DFT results

formula; case; functional; remark; result
amorphous HfO2 with 6.7 F per nm²; reaction F* + Hf(MeCp)2Me(OMe) → OMe* + Hf(MeCp)2MeF (Hf(MeCp)2Me(OMe) = methoxo(methyl)bis(methylcyclopentadienyl)hafnium), 1.19 nm² cell; r2SCAN+rVV10; "not checked against measurements; one patch of a glass that a learned potential made; the slab has a lower form"; "final-state energy with products adsorbed, relative to reactants at infinite separation -1.36 eV; reaction energy between isolated reactants and isolated products -0.22 eV; desorption energy E_des of the gas-phase product 1.15 eV"
amorphous MoO3 with an OH density of 4.1 nm⁻², as a model of native Mo oxide; "reaction Ru(tmm)(CO)3 → Ru(tmm)(CO)2* + CO (Ru(tmm)(CO)3 = tricarbonyl(trimethylenemethane)ruthenium) at a full inhibitor layer of butylphosphonic acid (bound by BuPO3H2 + OH* → PC4H10O3* + H2O; 3.4 per nm²), less one molecule per cell,, 1.46 nm² cell"; HSE06-D3(BJ)//r2SCAN+rVV10; "not checked against measurements; a structure isn't fully relaxed; one patch of a glass that a learned potential made; the reference layer relaxed to a lower form"; reaction energy between isolated reactants and isolated products 1.81 eV
methylated amorphous SiO2 (a model of SiOCH), with 2.8 Si-CH3 and 1.4 OH per nm², carrying the product of O-H* + Mo(C6H6)2 → O-Mo(C6H6)(C6H6·H)*; reaction Mo(C6H6)(C6H6·H)* + H2 → MoH(C6H6)* + C6H6·H2, 1.45 nm² cell; HSE06-D3(BJ)//r2SCAN+rVV10; "not checked against measurements; one patch of a glass that a learned potential made; the slab may have a lower form"; "final-state energy with products adsorbed, relative to reactants at infinite separation -0.05 eV; reaction energy between isolated reactants and isolated products 0.97 eV; ΔE_rxn (separated reactants → separated products, surface annealed) 0.86 eV; desorption energy E_des of the gas-phase product 1.02 eV"
clean (100) surface of TiN; "reaction TiI4 → TiI3* + I* at a full inhibitor layer of aniline (bound by aniline → C6H6N* + ½ H2; 4.5 per nm²), less one molecule per cell,, 1.78 nm² cell"; rev-vdW-DF2//r2SCAN+rVV10; not checked against measurements; final-state energy with products adsorbed, relative to reactants at infinite separation -0.76 eV
clean Ru(0001); reaction MoO2(acac)2 → MoO(acac)2* + O* (MoO2(acac)2 = bis(acetylacetonato)dioxomolybdenum), 1.57 nm² cell; r2SCAN+rVV10; "not checked against measurements; other bonds change too"; final-state energy with products adsorbed, relative to reactants at infinite separation -4.02 eV
clean Mo(110); "reaction MoF6 → MoF4* + F* + F* at a full inhibitor layer of butanal (bound by butanal → C4H7O* + ½ H2; 5.9 per nm²), less one molecule per cell,, 1.54 nm² cell"; rev-vdW-DF2//r2SCAN+rVV10; "not checked against measurements; the inhibitors move aside, over an unknown barrier"; final-state energy with products adsorbed, relative to reactants at infinite separation -2.15 eV
clean Cu(111); "reaction C8H18O3P* + H2O → OctPO3H2 + OH* at a full inhibitor layer of octylphosphonic acid (bound by OctPO3H2 → PC8H18O3* + ½ H2; 5.4 per nm²), 1.48 nm² cell"; optB88-vdW//r2SCAN+rVV10; "r2SCAN+rVV10 missed its lab check on layers' densities and losses; other bonds change too"; "final-state energy with products adsorbed, relative to reactants at infinite separation 0.52 eV; reaction energy between isolated reactants and isolated products 1.91 eV; desorption energy E_des of the gas-phase product 1.39 eV"
wurtzite CoO(0001) with 5.7 bridging OH per nm² (a model of cobalt's native oxide), carrying the product of Ru(EtCp)2 → C14H17Ru* + H* (by C-H scission, and then H2O leaves to the gas, taking the surface's OH with it); reaction Ru(EtCp)(C7H8)* + H2 → RuH(C7H8)* + EtCpH, 1.40 nm² cell; rev-vdW-DF2//r2SCAN+rVV10; "not checked against measurements; other bonds change too; the precursor's own reaction is doubtful; this method nearly closes the oxide's gap"; "reaction energy between isolated reactants and isolated products 1.77 eV; desorption energy E_des of the gas-phase product 0.77 eV"
clean W(110); "reaction [C4H9S]* + SiH3(NSi2H6) → NSi2H6* + [C4H9S]SiH3 at a full inhibitor layer of butanethiol (bound by BuSH → C4H9S* + ½ H2; 6.1 per nm²), less one molecule per cell,, 1.48 nm² cell"; optB88-vdW//r2SCAN+rVV10; "not checked against measurements; other bonds change too; the reference layer relaxed to a lower form"; "final-state energy with products adsorbed, relative to reactants at infinite separation -0.35 eV; reaction energy between isolated reactants and isolated products -0.71 eV"
disordered RuO2 layer on Ru(0001), with 3.8 OH per nm² (a model of ruthenium's native oxide), carrying the product of O-H* + Ru(tmm)(CO)3 → O-Ru(CO)3(tmm·H)*; reaction Ru(CO)3(tmm·H)* + H2 → RuH(CO)3* + tmm·H2, 1.57 nm² cell; RPBE//r2SCAN+rVV10; "not checked against measurements; its electronic state is in doubt; one patch of a glass that a learned potential made"; "final-state energy with products adsorbed, relative to reactants at infinite separation -0.53 eV; reaction energy between isolated reactants and isolated products -0.31 eV; ΔE_rxn (separated reactants → separated products, surface annealed) -0.74 eV; desorption energy E_des of the gas-phase product 0.21 eV"
NH2- and H-passivated Si(100)-(2×1) with one of each on every dimer and the NH2 groups lined up on a single side of the row; reaction N-H* + Ru(tmm)(CO)3 → N-Ru(CO)3(tmm·H)* (Ru(tmm)(CO)3 = tricarbonyl(trimethylenemethane)ruthenium), 1.18 nm² cell; optB88-vdW//r2SCAN+rVV10; not checked against measurements; final-state energy with products adsorbed, relative to reactants at infinite separation -0.15 eV
hexagonal La2O3(0001) surface with a hydroxyl density of 10.0 OH/nm²; "reaction [C4H9S]* + MoCl5 → Cl* + [C4H9S]MoCl4 at a full inhibitor layer of butanethiol (bound by BuSH + OH* → C4H9S* + H2O; 5.8 per nm²), 1.20 nm² cell"; HSE06-D3(BJ)//r2SCAN+rVV10; "not checked against measurements; its electronic state is in doubt; other bonds change too; the slab has a lower form; the surface has many forms, and lower ones may exist"; final-state energy with products adsorbed, relative to reactants at infinite separation -1.57 eV
Cl- and NH-capped β-Si3N4(0001) (6.0 and 6.0 sites/nm², respectively); reaction Ru(tmm)(CO)3 → Ru(tmm)(CO)2* + CO (Ru(tmm)(CO)3 = tricarbonyl(trimethylenemethane)ruthenium), 1.50 nm² cell; r2SCAN+rVV10; not checked against measurements; "final-state energy with products adsorbed, relative to reactants at infinite separation 1.23 eV; reaction energy between isolated reactants and isolated products 1.34 eV; desorption energy E_des of the gas-phase product 0.11 eV"
amorphous Al2O3 with 7.2 OH per 100 Å² of surface; "reaction O-H* + MoO2Cl2 → O-MoO2Cl* + HCl at a full inhibitor layer of pinacolborane (bound by HBpin + H* → BC6H12O2* + H2; 2.7 per nm²), less one molecule per cell,, 1.11 nm² cell"; optB88-vdW//r2SCAN+rVV10; "not checked against measurements; one patch of a glass that a learned potential made; other bonds change too; the slab has a lower form"; "final-state energy with products adsorbed, relative to reactants at infinite separation -1.60 eV; reaction energy between isolated reactants and isolated products -0.79 eV"
amorphous WO3 with 4.1 OH per nm² (a model of tungsten's native oxide), carrying the product of Mo(C6H6)2 → Mo(C6H6)* + C6H6; reaction Mo(C6H6)* + H2 → MoH(C6H6·H)*, 1.46 nm² cell; HSE06-D3(BJ)//r2SCAN+rVV10; "not checked against measurements; its electronic state is in doubt; one patch of a glass that a learned potential made; the path runs on past a lower product; the precursor's own reaction is doubtful; the reference surface relaxed to a lower form; the surface rearranged as it relaxed"; final-state energy with products adsorbed, relative to reactants at infinite separation 0.83 eV
Si0.5Ge0.5(100) whose mixed Si-Ge dimers bear OH on Si and H on Ge, on alternating sides of the row; "reaction Ge-H* + MoCl5 → Ge-MoCl4* + HCl at a full inhibitor layer of (dimethylamino)trimethylsilane (bound by SiMe3(NMe2) + H* → SiC3H9* + C2H7N; 3.3 per nm²), less one molecule per cell,, 1.22 nm² cell"; optB88-vdW//r2SCAN+rVV10; "not checked against measurements; one random arrangement of the alloy"; reaction energy between isolated reactants and isolated products -0.25 eV